Computed values

YPtZnAl<sub>2</sub> (space group I4mm) / r²SCAN+SOC / enthalpy of formation: -0.8 eV atom⁻¹